Calculated properties

1. orthorhombic scandium tin selenide ScSnSe3 [No. 36], p-type carriers: HSE06+SOC thermoelectric power at 600 K and a carrier density of 1e+18 cm⁻³ 4 μV K⁻¹, thermoelectric power at 600 K and a carrier density of 1e+19 cm⁻³ 4 μV K⁻¹
2. orthorhombic Ti-Ni-Ru-Ir compound TiNiRuIr [No. 47]: r2SCAN ηQ(Ru) 0.70
3. Sr2DyNbO6 [P21/c], W on Nb's site: r2SCAN with HSE06 band edges (remark: 4f levels left out) (+/0) level relative to the valence band maximum 4.16 eV, (+/0) level's depth below the conduction band minimum 0.71 eV, (0/-) level relative to the valence band maximum 4.60 eV, (0/-) level's depth below the conduction band minimum 0.27 eV
4. tetragonal lanthanum hafnium platinum silicide La2HfPt4Si3 [No. 115]: r2SCAN unsigned quadrupole coupling constant (QCC) of Hf 1520 MHz, position of the highest-frequency peak in the hafnium NQR spectrum 326 MHz
5. Y2FeAl3 [R-3m]: r2SCAN density of states at the Fermi energy 0.67 per eV per atom, unenhanced Sommerfeld coefficient γ 9.48 mJ/(mol K²)
6. orthorhombic CrAsO4 [No. 65]: r2SCAN+SOC magnetocrystalline anisotropy K 0.0046 MJ/m³, magnetocrystalline anisotropy (MCA) 0.0016 meV per magnetic atom
7. trigonal ordered MoTe0.5SeS0.5 [No. 156], conduction electrons: HSE06+SOC thermoelectric power at 600 K and a carrier density of 1e+20 cm⁻³ 4 μV K⁻¹
8. tetragonal ordered BaHf0.5Ti0.5O3 [No. 99], Nb substitutional on Hf (Nb_Hf): r2SCAN with HSE06 band edges (+/0) level relative to the valence band maximum 3.63 eV, (+/0) level's depth below the conduction band minimum 0.42 eV, (0/-) level's depth below the conduction band minimum 0.21 eV
9. orthorhombic strontium manganese phosphide SrMn4P2 [No. 65]: r2SCAN paramagnetic Curie–Weiss temperature -483 K
10. pyrochlore Bi2Ir2O7: r2SCAN redness (a*) -1
11. tetragonal Mn-Rh-Ga compound MnRh2Ga3 [No. 123]: r2SCAN+SOC magnetocrystalline anisotropy K 1.18 MJ/m³, magnetocrystalline anisotropy (MCA) 0.60 meV per magnetic atom
12. cubic strontium palladium oxide SrPd3O4 [No. 223], p-type carriers: HSE06+SOC maximum S²σ/τ at room temperature 23 ×10¹⁰ W/(m K² s), maximum S²σ/τ at 600 K 57 ×10¹⁰ W/(m K² s), maximum S²σ/τ at 900 K 82 ×10¹⁰ W/(m K² s)
13. orthorhombic Mg-Rh-Au compound Mg6RhAu5 [No. 65]: r2SCAN ηQ(Rh) 0.45
14. rhombohedral BaTiO3, Al substitutional on Ti (Al_Ti), in the growth that favours it most: r2SCAN with HSE06 band edges E_form at the VBM (q = +1) 0.96 eV, E_form at the VBM (q = 0) 1.69 eV
15. hexagonal zinc sulfide ZnS [No. 186], p-type carriers: r2SCAN+SOC thermoelectric power at room temperature and a carrier density of 1e+18 cm⁻³ 561 μV K⁻¹, thermoelectric power at room temperature and a carrier density of 1e+19 cm⁻³ 366 μV K⁻¹, thermoelectric power at room temperature and a carrier density of 1e+20 cm⁻³ 192 μV K⁻¹, thermoelectric power at room temperature and a carrier density of 1e+21 cm⁻³ 66 μV K⁻¹
16. orthorhombic titanium tin oxide TiSnO4 [No. 65], neutral missing Ti atom (v_Ti), Ti-rich: r2SCAN unrelaxed formation energy E_f 17.92 eV, total moment difference (final − initial) 2 μ_B